{"formula": "Li2ScAlS4", "sg": "#74", "xc": "r²SCAN", "formation energy [eV/atom]": -1.68}
{"formula": "Fe2Ni2Cu", "sg": "C2/m", "xc": "r²SCAN", "formation energy [eV/atom]": 0.00}
{"formula": "C14H20N2O2", "sg": "P21", "xc": "r2SCAN+rVV10", "formation energy [eV/atom]": -0.18}
{"formula": "Mg4PtCu", "sg": "I422", "xc": "r²SCAN", "formation energy [eV/atom]": -0.43}
{"formula": "LaAu2Zn6", "sg": "#123", "xc": "r²SCAN", "formation energy [eV/atom]": -0.35}
{"formula": "ScAg7Zn5", "sg": "#44", "xc": "r²SCAN", "formation energy [eV/atom]": -0.10}
{"formula": "YCo3O6", "sg": "C2/m", "xc": "r2SCAN+U", "formation energy [eV/atom]": -1.89}
{"formula": "Co2RhIr", "sg": "#119", "xc": "r²SCAN", "formation energy [eV/atom]": 0.06}
{"formula": "Cu3OF5", "sg": "#2", "xc": "r²SCAN", "formation energy [eV/atom]": -1.54}
{"formula": "SrCa2Sc6O12", "sg": "#147", "xc": "r²SCAN", "formation energy [eV/atom]": -3.65}
{"formula": "Ti2IrZn5", "sg": "#55", "xc": "r²SCAN", "formation energy [eV/atom]": -0.32}
{"formula": "Sn3Bi2Sb6", "sg": "#166", "xc": "r2SCAN+rVV10", "formation energy [eV/atom]": 0.01}
{"formula": "RbHg2ScF8", "sg": "P-1", "xc": "r²SCAN", "formation energy [eV/atom]": -2.68}
{"formula": "V6CrCo", "sg": "#200", "xc": "r²SCAN", "formation energy [eV/atom]": -0.04}
{"formula": "Zr2Pd3Cu2", "sg": "#12", "xc": "r²SCAN", "formation energy [eV/atom]": -0.54}
{"formula": "La3Ni7Ga4", "sg": "#12", "xc": "r²SCAN", "formation energy [eV/atom]": -0.46}
{"formula": "NaPb2LaI8", "sg": "#10", "xc": "r2SCAN+rVV10", "formation energy [eV/atom]": -1.15}
{"formula": "LaCuAu4Al2", "sg": "#166", "xc": "r²SCAN", "formation energy [eV/atom]": -0.54}
{"formula": "Hf6GeAs3P2", "sg": "#12", "xc": "r²SCAN", "formation energy [eV/atom]": -1.13}
{"formula": "CaAu3", "sg": "#59", "xc": "r²SCAN", "formation energy [eV/atom]": -0.59}
{"formula": "Y2NpO6", "sg": "#136", "xc": "r²SCAN", "formation energy [eV/atom]": -3.55}
{"formula": "K2RuF8", "sg": "#12", "xc": "r²SCAN", "formation energy [eV/atom]": -2.26}
{"formula": "Cr2N (dichromium nitride)", "sg": "#13", "xc": "r²SCAN", "formation energy [eV/atom]": -0.45, "expt.": "Cr2N (P-31m): formation enthalpy = -30.5 kcal/mol, or -0.441 eV/atom (298 K)"}
{"formula": "LaC2 (lanthanum dicarbide)", "sg": "#15", "xc": "r²SCAN", "formation energy [eV/atom]": -0.32, "expt.": "LaC2 (I4/mmm): formation enthalpy = -17 kcal/mol, or -0.246 eV/atom (298 K)"}
{"formula": "Ti3Te2", "sg": "#139", "xc": "r2SCAN+rVV10", "formation energy [eV/atom]": -0.64}
{"formula": "LaIr2Sn2", "sg": "#139", "xc": "r²SCAN", "formation energy [eV/atom]": -0.61}
{"formula": "Gd2(CN2)3", "sg": "#167", "xc": "r²SCAN", "formation energy [eV/atom]": -0.87}
{"formula": "ZnC2O4·4H2O", "sg": "P3121", "xc": "r2SCAN+rVV10", "formation energy [eV/atom]": -1.17}
{"formula": "YCuSbO", "sg": "P4/nmm", "xc": "r²SCAN", "formation energy [eV/atom]": -1.83}
{"formula": "Mg2TiRh4Ga", "sg": "#123", "xc": "r²SCAN", "formation energy [eV/atom]": -0.80}
{"formula": "CaCuW2O8", "sg": "P-1", "xc": "r²SCAN", "formation energy [eV/atom]": -2.30}
{"formula": "LaMgGa4", "sg": "P6/mmm", "xc": "r²SCAN", "formation energy [eV/atom]": -0.50}